Simulation summary

With DFT (PBEsol), we obtain for the step along [001] on the (110) surface of AlNi (Pm-3m) (unreconstructed single-layer step, vicinal (320) surface, terrace width 10.1 Å, second most stable edge termination in PBEsol at mid-range chemical potentials, lowest-coordinated atom Ni (CN 8), deficit of 0.5 Al atoms per period relative to bulk and terraces, for the Ni atom with CN 10 (cutoff 2.98 Å)) an outward displacement from the bulk position normal to the vicinal surface of -0.13 Å, a mean bond strain with respect to the bulk crystal of -1.5 % and a centre of gravity of the occupied d states referenced to the Fermi energy of -1.99 eV. With DFT (PBEsol), we obtain for the step along [-12-10] (that of faces tilted towards (0001)) on the (10-11) surface of Ru (P6$_3$/mmc) (11-fold coordinated Ru atom (cutoff 3.15 Å) on the unreconstructed (10-12) vicinal surface, monolayer-high steps, 6.0 Å wide terraces with closely spaced top two planes, edge termination second lowest in PBEsol energy, with 7-fold coordinated Ru as its least coordinated atom) an outward displacement from the bulk position normal to the vicinal surface of 0.05 Å, a mean bond strain with respect to the bulk crystal of -0.4 % and a centre of gravity of the occupied d states referenced to the Fermi energy of -3.14 eV.